DFT results

crystal & symmetry & system & method & remark & result \\
\hline
TiNiAl2 & - & (001) film, about 12 Å thick (on the ordered crystal's own axes), with Cu for the outermost Al & LDA & - & work function Φ 4.72 eV \\
L10 IrNb & - & Ag-on-Ir substitution (Ag_Ir), 1 in 16 & PBEsol & - & average DOS within approximately ±0.4 eV of the Fermi level 0.781 states/eV per atom \\
cesium magnesium tribromide & P63/mmc & (10-10) slab, 13.1 Å film & HSE06 & - & E_vac − E_CBM 1.22 eV \\
TiPd4 & I4/m & (001) surface, 7.7 Å film & HSE06 & - & average DOS within approximately ±0.2 eV of the Fermi level 0.485 states/eV per atom \\
La5P4Sb & C2/m & (100) slab, 12.4 Å film & r²SCAN+SOC & doubtful: it includes the strain energy of another functional's geometry & surface energy σ 1.42 J/m^2 \\
BeZn2STe2 & P63mc & (10-10) surface, 3.5 Å film & r²SCAN+rVV10+SOC & - & calculated VBM–CBM gap 2.37 eV \\
Br4Cs2I2Th & I4/mmm & - & BEEF-vdW & doubtful & directionally averaged hole effective mass (harmonic mean) 1.557 mₑ \\
AuBa2Ga3Ge4 & P-4m2 & neutral Ga vacancy defect (Vac_Ga) (5-fold site), 30-atom cell, from the pure elements & HSE06 & doubtful: it includes the strain energy of another functional's geometry & E_f 1.22 eV \\
ScCo4Sb2 & P42/mnm & (100) surface, 10.9 Å film & HSEsol & - & work function Φ 4.52 eV \\
As2BaCa & P-6m2 & (11-20) slab, 11.8 Å film & LDA & - & calculated VBM–CBM gap 0.00 eV \\
LiLuTe2 & P-3m1 & neutral Te vacancy defect (Vac_Te), 36-atom cell & PBEsol+D3(BJ) & doubtful: the moment doesn't fit the electron count, so bands are partly filled on this k-mesh & total spin moment m_s of the cell 0.955 μB; highest spin moment of any atom 0.220 μB \\
AuBaSn & Cmcm & - & vdW-DF2 & - & calculated VBM–CBM gap 0.00 eV \\
C2PbSnTi4 & P2/m & - & HSE06 & - & enthalpy of formation -0.72 eV per atom \\
Cs2MgCdSbAs & I212121 & - & mBEEF & - & average volume per atom 35.1 Å³ per atom \\
Au2GaScZn2 & P-3m1 & (11-20) slab, 4.5 Å film & r2SCAN & - & surface energy σ 0.99 J/m^2 \\
Cd5S6SeZn2 & R3m & neutral Zn vacancy defect (Vac_Zn) (next to 1 S and 3 Se), 42-atom cell & PBEsol & doubtful: the moment doesn't fit the electron count, so bands are partly filled on this k-mesh & total spin moment m_s of the cell 0.958 μB; highest spin moment of any atom 0.122 μB \\
GaIn3Sb4 & P-4m2 & neutral In vacancy defect (Vac_In) (site 1 of 2), 32-atom cell & PBEsol & - & calculated gap between the highest occupied and lowest unoccupied levels 0.000 eV \\
AsGa2In4Sb5 & P3m1 & neutral Ga antisite on the Sb site (Ga_Sb) (site 4 of 5), 36-atom cell & r2SCAN & - & average nearest-neighbor outward relaxation at the defect site -0.179 Å; largest displacement of a host atom 0.205 Å \\
AuCr4InS8 & F-43m & neutral In antisite on the Cr site (In_Cr), 28-atom cell & r2SCAN & - & average nearest-neighbor outward relaxation at the defect site 0.153 Å; largest displacement of a host atom 0.195 Å \\
Br6Cu2Sn & - & neutral Sn antisite on the Cu site (Sn_Cu) in a sheet, 36-atom cell & HISS & - & ionization potential (IP) 5.48 eV \\
AuGeZn & F-43m & Ag-on-Au substitution (Ag_Au), 1 in 8 & r²SCAN+rVV10 & - & average DOS within approximately ±0.4 eV of the Fermi level 0.268 states/eV per atom \\
Ca2PtAu & P21/m & (110) surface, 10.2 Å film & r²SCAN+SOC & - & surface energy σ 1.10 J/m^2 \\
Al2Cu2NbTa & Amm2 & neutral Al antisite on the Cu site (Al_Cu) (site 2 of 3), 36-atom cell & r2SCAN & - & average nearest-neighbor outward relaxation at the defect site 0.076 Å; largest displacement of a host atom 0.121 Å \\
MgZnS2 & I-42d & (110) surface, 7.8 Å film & PBEsol & - & ionization potential (IP) 6.30 eV \\